First-principles data

- In6AlGaAs6P2 [I4/mmm]: r2SCAN density 6.284 g/cm³, mean distance to the closest neighbouring atom 2.693 angstrom, cell parameter a 5.560 angstrom, lattice parameter c 22.18 angstrom, mean nearest-neighbour (NN) distance of gallium for a coordination number of 6 2.732 angstrom, mean nearest-neighbour (NN) distance of aluminum for a coordination number of 6 2.712 angstrom